[PET-MAD-S 1.6 (machine-learned potential)] sodium lithium bismuth sulfide Na2LiBi3S6 (P2/m): bulk modulus B0 = 63 GPa
[AM05] ordered In0.5Ga0.5O (P-6m2) (remark: doubtful): electronic DOS in a window of about ±0.2 eV centered on the Fermi energy = 0.092 states/eV per atom
[MACE-MPA-0 (machine-learned potential)] cadmium tin oxide CdSn3O4 (P4/mmm): formation energy per atom = -1.01 eV atom⁻¹
[DFT-PBE] Na2Si2O5 (I41/a): calculated band gap Eg = 4.10 eV
[DFT-PBE] ZnGeN2 (R3m) (remark: doubtful): mean distance between the Ge site and its first-shell neighbors = 1.794 Å
[SevenNet-0 (machine-learned potential)] lutetium bismuth aluminum oxide LuBiAl2O6 (R3), under biaxial strain of -1.2% in the (0001) plane: volume per atom = 10.6 Å3/atom
[PET-OMat-S (machine-learned potential)] intermetallic Pd3In4 (I4/mmm) (remark: doubtful: it relaxed to a cell whose proportions differ from the given one's by over 8%): volume per atom = 19.5 Å3/atom
[RPBE] ordered Mg0.5Cd0.5S0.75Se0.25 (Cmmm), under biaxial strain of +1% in the (010) plane: calculated band gap Eg = 0.15 eV